compound  theory  remark  thermodynamic threshold (T = 0 K) [eV]
ionizing electron–HfF4(AsH3) collision in the gas phase that yields the HfF4 cation, a neutral AsH3 fragment and 2 free electrons  ωB97M-V//ωB97X-D3(BJ)  not checked against measurements  14.35